| formula | space group | case | theory | result | experiment |
|---|---|---|---|---|---|
| Zr2FePdSb2 | I-42d, No. 122 | - | r2SCAN | maximum polar-mode LO frequency ωLO 288 cm^-1 | - |
| CsYZnTe3 | Cmcm, No. 63 | - | r²SCAN and r²SCAN+rVV10 | static dielectric constant 11.2 | - |
| La3SbO3 | C2/m, No. 12 | at 300 K | r2SCAN | v_median of heat carriers along the axis of largest κ 1.7 km s⁻¹; median lifetime of heat-carrying phonons along the direction of highest thermal conductivity 9.1 ps | - |
| MnPdGe | P-62m, No. 189 | Ge 3d core level, reference: germanium, in space group 227 | r2SCAN | core-level binding energy referenced to the Fermi level 28.88 eV; core-level shift -0.48 eV; initial-state term of the binding energy shift ΔEB -0.10 eV; screening correction to the initial-state core-level shift -0.38 eV | - |
| Cu2ZnSnTe2Se2 | C2 | - | HSE06 + SOC | undoped Seebeck coefficient along the third-best conducting direction at 300 K -624 μV K⁻¹; undoped Seebeck coefficient along the third-best conducting direction at 600 K -291 μV K⁻¹; undoped Seebeck coefficient along the third-best conducting direction at 900 K -160 μV K⁻¹ | - |
| double perovskite Ca2FeSbO6 | - | - | r²SCAN+U | maximum phonon frequency 739 cm^-1; average phonon frequency ⟨ω⟩ 345 cm^-1; Debye temperature θD from the average phonon frequency 661 K; maximum phonon gap 68 cm^-1; zero-point vibrational energy 64.1 meV atom⁻¹; gravimetric heat capacity at constant volume (298 K) 0.551 J g⁻¹ K⁻¹ | - |
| NaAsS2 | P21/c, No. 14 | at 300 K | r2SCAN | lattice contribution to the thermal conductivity along a within one grain of size 100 nm 1.1 W m-1 K-1; intragranular κ_lat along the b axis (grain size 100 nm) 0.91 W m-1 K-1; lattice contribution to the thermal conductivity along c within one grain of size 100 nm 2.8 W m-1 K-1 | - |
| BaSrCaWO6 | P-1, No. 2 | - | r2SCAN | band center of the strongest IR absorption 585 cm^-1; IR intensity of the most intense mode 1193 km/mol; total infrared absorption intensity 10349 km/mol; maximum polar-mode LO frequency ωLO 734 cm^-1 | - |
| TbP | Fm-3m, No. 225 | - | HSE06 | intrinsic Seebeck coefficient at 300 K with DOS scattering -5 μV K⁻¹; intrinsic Seebeck coefficient at 600 K with DOS scattering -10 μV K⁻¹; intrinsic Seebeck coefficient at 900 K with DOS scattering -14 μV K⁻¹ | - |
| Ca4Al6O12Te | I-43m | - | r2SCAN | effective e33 along the optimum direction 0.63 C/m²; largest longitudinal piezoelectric charge coefficient 7.9 pC/N; highest shear-mode piezoelectric charge coefficient 13.8 pC/N; magnitude of the hydrostatic piezoelectric strain constant 0.0 pC/N; maximum longitudinal piezoelectric voltage coefficient g33* 96.2 mV m/N; highest electromechanical coupling constant K² (thickness mode) 3.5 % | - |
| Eu2SiS4 | P21/m | - | r2SCAN | distance to the convex hull 0.0 meV atom⁻¹; cohesion energy 4.75 eV/atom; crystallographic density Dx 4.61 g cm⁻³ | density 4.561 g/cm³ (monoclinic, single crystal, calculated from X-ray cell) |
| TaBe3 | R-3m, No. 166 | - | r2SCAN | maximum phonon frequency 735 cm^-1; average phonon frequency ⟨ω⟩ 424 cm^-1; Debye temperature θD from the average phonon frequency 814 K; maximum phonon gap 116 cm^-1; zero-point vibrational energy 78.9 meV atom⁻¹; gravimetric heat capacity at constant volume (298 K) 0.335 J g⁻¹ K⁻¹ | - |
| CaSnN2 | R-3m, No. 166 | - | r2SCAN | distance to the convex hull 0.0 meV atom⁻¹; cohesion energy 4.33 eV/atom; crystallographic density Dx 5.94 g cm⁻³; E_form (SOC) -0.600 eV/atom | - |
| orthorhombic inverse perovskite Ca3GeO | Pnma, No. 62 | at 300 K | r2SCAN | cubic-to-harmonic force ratio in percent at classical thermal displacements 15; 100 × τ_4ph⁻¹/τ_total⁻¹ for heat-carrying modes 15; coherences' conductivity κC as a percentage of total lattice thermal conductivity 15 | - |
| Zn2P2S6 | C2/m, No. 12 | - | r²SCAN+rVV10 | average phonon frequency of the Zn atoms 104 cm^-1; average phonon frequency of the P atoms 414 cm^-1; average phonon frequency of the S atoms 253 cm^-1 | - |
| SnP2Se6 | R3, No. 146 | - | r²SCAN+rVV10 and r²SCAN | band center of the strongest IR absorption 432 cm^-1; IR intensity of the most intense mode 1052 km/mol; total infrared absorption intensity 2007 km/mol; maximum polar-mode LO frequency ωLO 465 cm^-1 | - |